Simulation summary

Compound & Symmetry & System & Functional & Remark & Result \\
\hline
monoclinic HfO$_2$(-111) hydroxylated to 2.3 bridged and 2.3 terminal OH groups/nm² & - & C atom (bonded to F and 2 C, and to Hf of the surface) of intact adsorbed hexafluorobutadiene, adsorbed at a surface density of 0.76 × 10¹⁴ per cm² & r2SCAN+rVV10 & a bond of the surface opens & C-F bond distance 1.42 Å; minimum bond distance r$_{min}$(C–C) 1.47 Å; d$_{max}$(C–C) 1.55 Å; bond length between adsorbate C and surface Hf 2.37 Å; height relative to the topmost heavy atom of the surface before adsorption 0.8 Å \\
4H-silicon carbide & - & nearest-neighbor As$_{Si}$–V$_{C}$ pair, 4H polytype, charge -1, on the C site with 4 Si at 1.89 Å and the Si site with 4 C at 1.89 to 1.90 Å, atom: Si with 3 C at 1.93 to 2.08 Å and 2 Si at 2.56 Å, 1.5 Å from the defect & HSE06 ΔSCF on r2SCAN geometries & such values missed their lab check; the frozen core may make Si's shifts 10 to 20% too large & Si 2p core-level shift relative to the same site in the perfect crystal -0.71 eV; Si 2p binding energy minus its site-averaged value in the defect-free lattice -0.69 eV \\
polar orthorhombic (Pca21) HfO2 with Ga on 18.8% of the cation sites and compensating vacancies on 4.69% of the O sites & - & stress-free, one quasi-random Hf26Ga6O61 cell & DFT (LDA) & not checked against measurements & direction-averaged optical permittivity 4.97 \\
HfO$_2$/SiO$_2$ on a (001)-oriented silicon substrate & - & added O atom (bonded to 1 H at 0.96 Å and 1 Si at 1.64 Å with an angle of 121°; 0.3 Å into the amorphous SiO2 from the Si/SiO2 interface at the channel's upper face) at a Si dangling bond (backed by two Si and one O) with added OH (charge 0; 0.2 Å into the amorphous SiO2 from the Si/SiO2 interface at the channel's upper face) in a stack & HSE06 ΔSCF & atoms' shifts narrowly missed their lab check; one small model of the interface & O 1s XPS chemical shift from the mean line inside the amorphous SiO$_2$ on the top face of the channel in the defect-free stack -0.57 eV \\
gallium(III) arsenide & F-43m, No. 216 & ordered alloy formed by replacing 1 out of every 8 As atoms with C, cell formula Ga$_8$As$_7$C, SG F-43m, charge 0, tensile axis [111], other σ$_{ij}$ = 0 & HSE06 on r2SCAN geometries & on a coarse k-mesh that may miss the band edges & bandgap between the highest occupied and lowest unoccupied states at the maximum of the r2SCAN stress–strain curve (zero if the guest species contributes free carriers) 0.00 eV \\
OH-terminated amorphous InGaZnO$_4$ (6.9 OH/nm²) & - & reaction O-H* + O-AlMe(OiPr)* → (O)2Al(OiPr)* + CH4 (later ligand exchange; following O-H* + AlMe2(OiPr) → O-AlMe(OiPr)* + CH4; the grafted Al is bonded to two O of the surface), surface supercell of 1.16 nm² & rev-vdW-DF2//r2SCAN+rVV10 & r2SCAN+rVV10 missed its lab check on barriers; one patch of a glass that a learned potential made & E$_{act}$ 2.05 eV; reverse reaction barrier measured from an intermediate 1.83 eV \\
amorphous Si$_3$N$_4$ with 4.3×10¹⁴ cm⁻² NH$_2$ and 4.3×10¹⁴ cm⁻² NH & - & reaction [CHO2]* + Mo(CO)6 → [CHO2]Mo(CO)5* + CO at a full inhibitor layer of HCOOH (bound by HCOOH + NH2* → CHO2* + NH3; 4.3 per nm²), less one molecule per cell,, 1.16 nm² slab cell, gas phase at 10 Pa & transition-state theory on HSE06-D3(BJ)//r2SCAN+rVV10 & not checked against measurements; its edge-sharing tetrahedra may be unusually reactive; one patch of a glass that a learned potential made; the slab has a lower form; with estimated vibrations & activation energy for reaction out of the adsorbed state from the Arrhenius equation at 250 °C 1.28 eV; log k (base 10, k in s⁻¹) for the surface reaction from the adsorbed state at 250 °C 0.9; log10(k$_{rev}$/s⁻¹) at 250 °C 6.9; k$_B$ T² d ln k$_{des}$/dT for the gaseous product at 250 °C 0.16 eV; log10 k$_{des}$ (k$_{des}$ in s⁻¹) for the gaseous product at 250 °C 12.9; log10 of the reaction probability per impingement at T = 250 °C -9.9 \\
polar orthorhombic Hf$_{0.5}$Zr$_{0.5}$O$_2$ (space group 29) with cation-site Ga at 6.25% and compensating O vacancies on 1.56% of the O sublattice & - & film orientation (001), biaxial strain -1%, one Hf$_{15}$Zr$_{15}$Ga$_2$O$_{63}$ SQS, switching path: uniform, via Pbcm, oxygen through the cation planes & r2SCAN+rVV10 & this method missed its lab check; real films switch at far lower fields & intrinsic switching field from the maximum slope of the energy path, forward 15.6 MV/cm; ideal coercive field from the steepest point of the switching energy profile, backward 13.6 MV/cm \\
normal In-O bond near the interface of a-Al$_2$O$_3$ on a-InGaZnO$_4$ & - & 3.3 Å into the amorphous InGaZnO4 from interface 2, total charge 0, reaction: In-O + HF → In-F + H-O & HISS & one path at one site in one model; the start was held apart, and is no minimum; the start is hardly a minimum; a higher saddle may be missing; more than one step, with one saddle converged; the path dips below its start; no saddle lies above both ends; not checked against measurements & activation energy of the forward reaction 0.00 eV \\
LaF$_3$ (0001) surface & - & ligand transfer F* + Hacac → acac* + HF, which hands acac to a top La atom (originally bonded to 9 F), cell area 1.33 nm² & transition-state theory on RPBE//r2SCAN+rVV10 & r2SCAN+rVV10 missed its lab check on barriers; a higher saddle may lie on the way; a lower path may exist; other bonds change too; the products lie above the transition state & base-10 logarithm of the forward rate per unoccupied site in s⁻¹, from the gas at 1 Torr, 150 °C -9.6; base-10 logarithm of the forward rate per unoccupied site in s⁻¹, from the gas at 1 Torr, 250 °C -7.7; base-10 logarithm of the forward rate per unoccupied site in s⁻¹, from the gas at 1 Torr, 350 °C -6.4 \\
the aqueous oxidation of the Ge-Si bond of GeH3-SiH3 (a cluster model of SiGe) by H2O2 & - & 3 further explicit waters, etchant at 1 mol/L, multistep oxidation & r2SCAN-D4/SMD//B3LYP-D4 & this method missed its lab check & free energy of the pre-reaction complex with respect to the isolated reactants at 25 °C 25.1 kJ/mol; ΔG (separated reactants → intermediate, bond uncleaved, T = 25 °C) 85.5 kJ/mol; Gibbs energy of the second transition state relative to the separated reactants (Ge-O forms, Ge-Si breaks, O-O breaks and H transfer, 25 °C) 89.3 kJ/mol; Gibbs energy ΔG of the post-reactive complex relative to the reactants at infinite separation (25 °C) -395.9 kJ/mol \\
thiophene adsorbed on amorphous Si2N2O with 1.7 NH2, 3.4 OH and 3.4 NH per nm² & - & 0.85 intact molecules per nm² & ωB97M-V//r2SCAN+rVV10 & not checked against measurements; one small patch, and a learned potential made the glass; the surface is metastable, as it has a lower form & adsorption energy, defined as E(adsorbate/surface) − E(surface) − E(free adsorbate) -0.56 eV \\
InEt3 adsorbed on hydroxylated wurtzite ZnO(0001), with 5.6 bridging OH per nm² & - & coverage 0.92 per nm², reacted: split into InC4H10 (on O) and C2H5 (on Zn), 1 In-C bond opened & r2SCAN+rVV10 & not checked against measurements; the slab has an unscreened polarization field; other products may be lower & adsorption energy of the reacted state relative to the gas-phase molecule (negative if exothermic) -2.49 eV \\
F-covered NiAl(110) at a coverage of 1.1 F atoms/nm², starting from the clean surface & - & cell area 0.92 nm² & r2SCAN+rVV10 & - & mean QTAIM (Bader) atomic charge in the starting surface, surface Al subsequently bonded to 1 added F 1.51 e; mean Bader charge of surface Al bonded to 1 added F, after modification 1.99 e; d$_{bb}$(Al–Ni), mean over intact back bonds, before modification, surface Al bonded to 1 added F 2.508 Å; avg. Al-Ni back bond length, modified surface, intact bonds, surface Al with 1 added F 2.593 Å \\
second intermediate in the aqueous oxidation of the Ge-Si bond of Ge(SiH3)3-SiH3 (a cluster model of SiGe) by HO2⁻ & - & 3 further explicit waters, etchant at 1 mol/L, multistep oxidation; at this point: with the bond broken and nothing in its place & ωB97M-V/SMD//B3LYP-D4 & - & IAO net charge q(Ge) of the central atom -0.60 e; IAO charge q(Si) of the leaving atom 1.01 e \\
bare α-Al2O3(0001) & - & surface Al atom (bonded to 3 O, and to N of the adsorbate; 0.4 Å above the adsorbate-free surface's top heavy atom) beside intact adsorbed SiH3(NiPr2), coverage 0.73 per nm² & r2SCAN+rVV10 & at best metastable, as a reacted form is lower & length of the shortest aluminum–oxygen bond 1.72 Å; Al-O bond length (max) 1.73 Å; distance from surface Al to the bonded N atom of the adsorbate 2.04 Å \\